Crystal	Case	Method	Remark	Quadrupole coupling C_Q of ¹⁷O [MHz]
low-density a-InGaZnO4 model with ρ = 5.24 g·cm⁻³	O atom (bonded to 1 In and 3 Zn at 1.93 to 2.31 Å), defect-free, melt-quenched sample 8	LAK on r²SCAN geometries	such values missed their lab check; a learned potential made the glass	1.57